Simulation summary

transition-state theory on r2SCAN+rVV10 predicts that the reaction Si-N + NH3 → Si-NH2 + H-N of one molecule with one Si-N bond in hydrogenated amorphous silicon nitride (SiN:H) with 20% H (modelled as Si44N62H26) (at one 1.75 Å bond picked as typical, with the attacked Si bonded to 4 N, and the leaving N to 3 Si at angles of 116° and 125° to the bond) (remark: not checked against measurements; the glass is a bond-switching model; may be several orders of magnitude too high; the attacked bond doesn't fully break; no tunnelling or back reaction) has a common logarithm of the rate constant in s⁻¹ at T = 25 °C, given a molecule neighboring the bond of -38.4 and a lg r at 25 °C (reaction frequency r per bond in s⁻¹, gas uptake equilibrated at 1 bar) of -43.7.
rev-vdW-DF2 + harmonic transition-state theory gives inward hopping of N at the Rh (110) facet (1.6 N atoms/nm², from its most stable site up to 2.15 Å deep to that 2.15 to 4.3 Å deep) (remark: run without spin, though it may be magnetic) a lg(k/s⁻¹) at 200 °C of -11.2, a lg(k/s⁻¹) at 300 °C of -7.0 and a lg(k/s⁻¹) at 400 °C of -4.0.
transition-state theory on CCSD(T)//PBE0-D3(BJ) with Lindemann falloff predicts that the gas-phase reaction CH3CH2I → C2H4 + HI (remark: the same calculation in ωB97M-V missed its lab check on main-group rates) has a base-10 logarithm of the reaction rate constant in s⁻¹ at 300 °C in N2 at 100 Pa of -7.3.
rev-vdW-DF2 + harmonic transition-state theory gives H in-diffusion at Si-terminated tetragonal WSi2(112) (1.2 H atoms/nm², from its most stable site on the surface to that up to 2.15 Å deep, no tunneling) (remark: not checked against measurements) a lg(k/s⁻¹) at 200 °C of -5.6, a lg(k/s⁻¹) at 300 °C of -2.3 and a lg(k/s⁻¹) at 400 °C of 0.0.
r2SCAN+rVV10 + harmonic transition-state theory on rescaled rev-vdW-DF2 geometries and vibrations predicts that inward diffusion of N at the Ta(110) surface (1.6 N atoms/nm², from its most stable site up to 2.15 Å deep to that 2.15 to 4.3 Å deep) has a lg(k/s⁻¹) at 200 °C of -5.2, a lg(k/s⁻¹) at 300 °C of -2.0 and a lg(k/s⁻¹) at 400 °C of 0.3.
rev-vdW-DF2 + harmonic transition-state theory predicts that diffusion of H toward the bulk at the Al/Sc-terminated Al3Sc(111) surface (the most weakly bound atom of an adsorbed layer of 10.3 H atoms/nm² (9 per cell), with the others left on the surface, from its most stable site up to 2.15 Å deep to that 2.15 to 4.3 Å deep, no tunneling) (remark: not checked against measurements) has a lg(k/s⁻¹) at 200 °C of 7.7, a lg(k/s⁻¹) at 300 °C of 8.7 and a lg(k/s⁻¹) at 400 °C of 9.4.
transition-state theory on ωB97M-V//PBE0-D3(BJ) with Lindemann falloff gives the gas-phase reaction AlH(CH3)F → AlF + CH4 (remark: this method missed its lab check on main-group rates; spin-contaminated) a base-10 logarithm of the reaction rate constant in s⁻¹ at 300 °C in N2 at 100 Pa of -19.0.
r2SCAN+rVV10 + harmonic transition-state theory on rescaled rev-vdW-DF2 geometries and vibrations gives diffusion of O toward the bulk at the Ni/Si-terminated NiSi(111) surface (axes b < a < c, the most weakly bound atom of an adsorbed layer of 5.2 O atoms/nm² (4 per cell), with the others left on the surface, from its most stable site up to 2.15 Å deep to that 2.15 to 4.3 Å deep) (remark: not checked against measurements; the layer reconstructs the surface, and other reconstructions may be lower; a lower route may have been missed) a lg(k/s⁻¹) at 200 °C of -8.3, a lg(k/s⁻¹) at 300 °C of -4.5 and a lg(k/s⁻¹) at 400 °C of -1.9.
transition-state theory on r2SCAN+rVV10 predicts that the reaction Si-O + H2O → Si-OH + H-O of one molecule with one Si-O bond in non-crystalline Al2SiO5 (at one 1.66 Å bond picked as typical, with the attacked Si bonded to 4 O, and the leaving O to 1 Si and 2 Al at angles of 106° and 116° to the bond) (remark: not checked against measurements; a learned potential made the glass; other bonds change too; the search is unsure in glasses with a metal; the highest of 2 saddles; includes the molecule's move from another atom, where it may react more easily; rough, as the saddle's unstable mode wasn't resolved; the attacked bond doesn't fully break; a higher saddle may lie on the way; no tunnelling or back reaction) has a common logarithm of the rate constant in s⁻¹ at T = 400 °C, given a molecule neighboring the bond of -2.4 and a common logarithm of the rate constant in s⁻¹ at T = 900 °C, given a molecule neighboring the bond of 4.5.
transition-state theory on r2SCAN-D4//PBE0-D3(BJ) with Lindemann falloff predicts that the gas-phase reaction SiH2Cl2 → SiCl2 + H2 (remark: the same calculation in ωB97M-V missed its lab check on main-group rates) has a base-10 logarithm of the reaction rate constant in s⁻¹ at 300 °C in N2 at 100 Pa of -13.2.
transition-state theory on r2SCAN+rVV10 predicts that the reaction Si-N + H2S → Si-SH + H-N of one molecule with one Si-N bond in non-crystalline Si3N4 (at one 1.82 Å bond picked for a low transition state, with the attacked Si bonded to 4 N, and the leaving N to 3 Si at angles of 90° and 134° to the bond) (remark: not checked against measurements; a learned potential made the glass; other bonds change too; may be several orders of magnitude too high; the highest of 2 saddles; the molecule is no longer intact at the start; no tunnelling or back reaction) has a common logarithm of the rate constant in s⁻¹ at T = 25 °C, given a molecule neighboring the bond of 7.0.
BEEF-vdW + harmonic transition-state theory on rescaled rev-vdW-DF2 geometries and vibrations gives inward diffusion of F at the Si-terminated C54-TiSi2(111) surface (axes a < b < c, the most weakly bound atom of an adsorbed layer of 10.3 F atoms/nm² (7 per cell), with the others left on the surface, from its most stable site up to 2.15 Å deep to that 2.15 to 4.3 Å deep) (remark: not checked against measurements; the clean surface is partly reconstructed; the layer reconstructs the surface, and other reconstructions may be lower; the saddle leads to a state with a displaced host atom) a lg(k/s⁻¹) at 200 °C of 9.2, a lg(k/s⁻¹) at 300 °C of 9.8 and a lg(k/s⁻¹) at 400 °C of 10.3.
transition-state theory on PBE0-D3(BJ) with Lindemann falloff predicts that the gas-phase reaction Al(iPr-amd)(CH3)2 → Al(CH3CH(CH2)NC(CH3)NCH(CH3)CH3)(CH3) + CH4 (iPr-amd: N,N'-diisopropylacetamidinate) (remark: the same calculation in ωB97M-V missed its lab check on main-group rates) has a base-10 logarithm of the reaction rate constant in s⁻¹ at 300 °C in N2 at 100 Pa of -12.2.
r2SCAN+rVV10 + harmonic transition-state theory on rescaled rev-vdW-DF2 geometries and vibrations predicts that inward diffusion of O at the Al/Co-terminated CoAl(110) surface (the most weakly bound atom of an adsorbed layer of 10.3 O atoms/nm² (7 per cell), with the others left on the surface, from its most stable site on the surface to that up to 2.15 Å deep) (remark: not checked against measurements; the slab may have a lower magnetic state; magnetic, but relaxed without spin) has a lg(k/s⁻¹) at 200 °C of -2.8, a lg(k/s⁻¹) at 300 °C of -0.1 and a lg(k/s⁻¹) at 400 °C of 1.8.
BEEF-vdW + harmonic transition-state theory on rescaled rev-vdW-DF2 geometries and vibrations predicts that inward hopping of N at the Ru (10-10) facet (1.4 N atoms/nm², from its most stable site on the surface to that up to 2.15 Å deep) has a lg(k/s⁻¹) at 200 °C of -3.6, a lg(k/s⁻¹) at 300 °C of -0.7 and a lg(k/s⁻¹) at 400 °C of 1.3.
transition-state theory on r2SCAN+rVV10 predicts that the reaction Si-Si + HF → Si-F + H-Si of one molecule with one Si-Si bond in hydrogenated amorphous silicon, with 10% H (modelled as H12Si108) (at one 2.43 Å bond picked for a low product, with the attacked Si bonded to 4 Si, and the leaving Si to 4 Si at angles of 62°, 91° and 119° to the bond) (remark: not checked against measurements; a learned potential made the glass; other bonds change too; may be several orders of magnitude too high; the highest of 2 saddles; no tunnelling or back reaction) has a common logarithm of the rate constant in s⁻¹ at T = 25 °C, given a molecule neighboring the bond of 9.3.
transition-state theory on ωB97M-V//PBE0-D3(BJ) with Lindemann falloff predicts that the gas-phase reaction Al(CH3CH(CH2)CH3)2(hfac) → AlH(CH3CH(CH2)CH3)(hfac) + CH3C(CH2)CH3 (hfac: hexafluoroacetylacetonate) (remark: this method missed its lab check on main-group rates) has a base-10 logarithm of the reaction rate constant in s⁻¹ at 300 °C in N2 at 100 Pa of -4.4.
transition-state theory on r2SCAN+rVV10 gives the reaction B-N + H2O → B-OH + H-N of one molecule with one B-N bond in non-crystalline SiBCN with 8 atom % H (represented by Si28B24N54C8H10) (at one 1.51 Å bond picked as typical, with the attacked B bonded to 2 N and 1 C, and the leaving N to 1 B and 2 Si at angles of 124° and 140° to the bond) (remark: not checked against measurements; the glass is a bond-switching model; this glass's gap and easiest reactions may be those of defects; may be several orders of magnitude too high; no tunnelling or back reaction) a common logarithm of the rate constant in s⁻¹ at T = 25 °C, given a molecule neighboring the bond of -10.1 and a lg r at 25 °C (reaction frequency r per bond in s⁻¹, gas uptake equilibrated at 1 bar) of -10.2.
BEEF-vdW + harmonic transition-state theory on rescaled rev-vdW-DF2 geometries and vibrations gives outward migration of atomic hydrogen at the silicon-terminated (111) surface of CoSi2 (the most weakly bound atom of an adsorbed layer of 10.1 H atoms/nm² (5 per cell), with the others left on the surface, from its most stable site 2.58 to 5.16 Å deep to that up to 2.58 Å deep, no tunneling) (remark: not checked against measurements; the thin clean slab is slightly more stable with its upper planes slid) a lg(k/s⁻¹) at 200 °C of 10.5, a lg(k/s⁻¹) at 300 °C of 10.9 and a lg(k/s⁻¹) at 400 °C of 11.3.
r2SCAN+rVV10 + harmonic transition-state theory on rescaled rev-vdW-DF2 geometries and vibrations gives outward hopping of C atoms at the stepped (321) facet of Mo (1.8 C atoms/nm², from its most stable site up to 2.15 Å deep to that on the surface) a lg(k/s⁻¹) at 200 °C of 2.2, a lg(k/s⁻¹) at 300 °C of 4.1 and a lg(k/s⁻¹) at 400 °C of 5.5.
rev-vdW-DF2 + harmonic transition-state theory predicts that B migration toward the interior of θ-CuAl2 at its Al-terminated (001) surface (1.4 B atoms/nm², from its most stable site on the surface to that up to 2.15 Å deep) (remark: not checked against measurements) has a lg(k/s⁻¹) at 200 °C of 2.8, a lg(k/s⁻¹) at 300 °C of 4.6 and a lg(k/s⁻¹) at 400 °C of 5.9.
transition-state theory on r2SCAN+rVV10 gives the reaction Al-O + NH3 → Al-NH2 + H-O of one molecule with one Al-O bond in non-crystalline HfAl2O5 (at one 1.79 Å bond picked as typical, with the attacked Al bonded to 4 O, and the leaving O to 1 Al and 2 Hf at angles of 120° and 128° to the bond) (remark: not checked against measurements; a learned potential made the glass; other bonds change too; the search is unsure in glasses with a metal; includes the molecule's move from another atom, where it may react more easily; rough, as the saddle's unstable mode wasn't resolved; the attacked bond doesn't fully break; a higher saddle may lie on the way; no tunnelling or back reaction) a common logarithm of the rate constant in s⁻¹ at T = 400 °C, given a molecule neighboring the bond of -5.3 and a common logarithm of the rate constant in s⁻¹ at T = 900 °C, given a molecule neighboring the bond of 2.7.
transition-state theory on r2SCAN+rVV10 gives the reaction Si-O + H2O → Si-OH + H-O of one molecule with one Si-O bond in porous organosilicate glass (SiCOH) with two methyl groups to three Si (modelled as Si27C18O45H54) (at one 1.63 Å bond picked as typical, with the attacked Si bonded to 3 O and 1 C, and the leaving O to 2 Si at an angle of 133° to the bond) (remark: not checked against measurements; the glass is a bond-switching model; may be several orders of magnitude too high; no tunnelling or back reaction) a common logarithm of the rate constant in s⁻¹ at T = 25 °C, given a molecule neighboring the bond of -16.4 and a lg r at 25 °C (reaction frequency r per bond in s⁻¹, gas uptake equilibrated at 1 bar) of -18.3.
rev-vdW-DF2 + harmonic transition-state theory gives inward diffusion of O at the Si-terminated NiSi2(111) surface (2.0 O atoms/nm², from its most stable site up to 2.58 Å deep to that 2.58 to 5.16 Å deep) (remark: not checked against measurements) a lg(k/s⁻¹) at 200 °C of 0.8, a lg(k/s⁻¹) at 300 °C of 2.9 and a lg(k/s⁻¹) at 400 °C of 4.4.